DFT results

| formula | space group | system | functional | strain-induced change in total energy [meV atom⁻¹] | uniaxial stress (tension positive) [GPa] |
|---|---|---|---|---|---|
| In5LiS4Se4 | P-42m | -1% uniaxial strain along [110] | PET-OMAD-S (machine-learned potential) | 0.444 | -0.564 |
| BaSrRhH5 | Imm2 | -1.2% uniaxial strain along [100] | GGA-PBEsol | 0.448 | -0.589 |